First-principles data

## CH$_{2}$CCHCHCHCHCC* → CH$_{2}$CCHCH* + CHCHCC* step on the Si-terminated PtSi(011) surface, indexed with b < a < c
optB88-vdW//rev-vdW-DF2 results
remark: not checked against measurements
reaction energy with each species adsorbed separately: -0.15 eV

## low-density amorphous InGaZnO$_{4}$ (5.24 g/cm³), O atom (bonded to 1 In and 2 Ga; to 2 In and 2 Ga without the defect; 2.70 Å from the defect) at interstitial H (charge -1; as H on metal; nearest metals In at 1.9 Å, In at 2.1 Å, Ga at 3.1 Å, Ga at 3.1 Å and Zn at 3.4 Å)
r2SCAN results
remark: such values missed their lab check; a learned potential made the glass; usually not the lowest form at this charge; the sign means little, as η is near 1
¹⁷O quadrupole coupling constant (C_Q): 3.73 MHz
quadrupolar asymmetry parameter η$_{Q}$: 0.95